BaCaF4 [R-3m], (11-20) surface, 8.3 Å film by PW91 -> E_vac − E_CBM 1.01 eV
InN, film, in (110) orientation,, about 11 Å thick, with Sc for the outermost In by DFT-PBE -> E_vac − E_CBM 2.84 eV
orthorhombic WSSe [Imm2, No. 44], atomically thin sheet, 1 layer by rev-vdW-DF2 -> E_vac − E_CBM 3.83 eV
trigonal Al2SrSi2 [P-3m1, No. 164], (11-20) face, 4.2 Å film by DFT-PBEsol -> E_vac − E_CBM 3.42 eV